According to LAK on r2SCAN geometries, an O atom (bonded to 2 In and 1 Ga at 1.88 to 2.24 Å) in amorphous InGaO_x (In/Ga = 3/1) (defect-free quenched configuration #3) (remark: such values missed their lab check; a learned potential made the glass) has a quadrupole coupling C_Q of ¹⁷O of 3.02 MHz.